DFT results

DFT-PBE predicts that a (110)-oriented surface of Ti-Mo-Co-Au compound TiMoCoAu (#99) (film thickness 6.7 Å) has an average nearest-neighbour interatomic distance of 2.545 Å, a slab thickness d between the centres of the outermost atoms of 4.676 Å and a shortest interatomic distance of 2.393 Å.